First-principles data

Compound & Case & Theory & Remark & Thermodynamic charge-state transition energy (-1/-2) from the valence band top of InAs [eV] & Trap depth below the InAs conduction band edge, -1/-2 transition [eV] & -1/-2 trap level above the valence band edge of amorphous Al2O3 [eV] & Depth of the (-1/-2) defect level below the conduction band edge of amorphous Al2O3 [eV] \\
\hline
In on As's site near the interface of Al2O3 on In-terminated InAs(001) & 5.1 Å into the InAs from interface 1, the upper cation-terminated (001) face of InAs against Al2O3, at a site bonded to 4 In & HSE06 & one site in one model; one charge is only metastable; this method missed its lab check & 0.90 & -0.65 & 3.25 & 2.18 \\